When monoclinic Ga2Al3 (C2/m, #12) is calculated with r2SCAN (remark: doubtful: it includes the strain energy of another functional's geometry), the enthalpy of formation is 0.1 eV/atom. When a (11-20) slab of trigonal ScCu2GaO4 (P-3m1, #164) (4.6 Å thick) is calculated with LDA, the VBM depth below vacuum is 4.7 eV. We ran PBEsol on a (100) slab of monoclinic YTaO4 (P21, #4) (10.2 Å thick) and found that its calculated band gap is 2.9 eV. Experiment gives bulk YTaO4 (phase not stated) an optical gap of 5.1 eV (absorbance spectrum). We ran AM05 on In_Pb (q = 0) in cubic Ta6InPb (Pm-3, #200) (vs. pure elements, 32 atoms/cell) (remark: doubtful: it includes the strain energy of another functional's geometry) and found that its defect formation energy is -0.6 eV. We ran PET-OMat-S (machine-learned potential) on monoclinic MnTaO4 (C2/m, #12) and found that its atomic volume is 13 Å³/atom. When a (110) slab of β-MoGe2 (7.1 Å thick) is calculated with PBE, the E_surf is 1.6 J/m2. When a (110) slab of tetragonal TiCu (P4/mmm, #123) (7.4 Å thick) is calculated with PBE, the N(E) within ~0.2 eV of EF is 1.513 states/eV per atom. When the (100) surface of SnGeO4 (Cmmm) (12.9 Å film) is calculated with PBEsol, the conduction band minimum below the vacuum level is 7.2 eV. When Ga_Ge (site 12 of 13) in rhombohedral Ge13Si (R3m, #160) (2.56% Ga doping) is calculated with GFN1-xTB (tight binding), the calculated occupied-unoccupied gap is 0.000 eV. When orthorhombic YbZrSi2 (Amm2, #38) is calculated with PBE (remark: without LO-TO splitting), the maximum zone-center phonon frequency (no LO-TO splitting) is 376 cm⁻¹. When a sheet of CrOCl (Pmmn) (1 layer) is calculated with PBEsol+U, the magnetic moment per atom is 1.0 μB per atom. When a (100) slab of orthorhombic TiTaSi2 (Immm, #71) (3.6 Å thick) is calculated with PBE, the mean nearest-neighbour (NN) spacing is 2.553 Å, the height difference between the highest and lowest nuclei in the film is 1.941 Å and the shortest nearest-neighbor distance is 2.544 Å.